Compound  Case  Functional  Remark  ΔΔE_TS (covered − clean, each vs. gas phase) [eV]
reaction Rh(acac)(cod)* → Rh(cyclo[CH2CH2CHCHCH2CHCHCH])(acac)* + H* on Rh(211) precovered with 5.6 Al per nm²  1.78 nm² cell, acac: acetylacetonate, cod: 1,5-cyclooctadiene  r2SCAN+rVV10//rev-vdW-DF2  the same calculation in rev-vdW-DF2 missed its lab check on clean surfaces' barriers; the clean surface was searched harder than the layer; the slab's lower magnetic state isn't used; it binds differently on the clean surface  1.23
dissociation of adsorbed HCOOH into adsorbed CHOH and O on Cl-precovered Ir(111) (7.8 Cl atoms per nm²)  1.03 nm² cell  optB88-vdW//rev-vdW-DF2  the same calculation in rev-vdW-DF2 missed its lab check on clean surfaces' barriers; the layer rearranges into a higher form than its reference, and a lower one may exist; the search may have missed a lower arrangement of the layer; it binds differently on the clean surface  1.08
reaction Ru(C2H5)Cp(CO)2* → Ru(cyclo[CCHCHCHCH])(C2H5)(CO)2* + H* on Ru(10-15) precovered with 11.8 H per nm²  1.69 nm² cell  optB88-vdW//rev-vdW-DF2  the same calculation in rev-vdW-DF2 missed its lab check on clean surfaces' barriers; only an estimate, as no saddle converged; it binds differently on the clean surface  1.67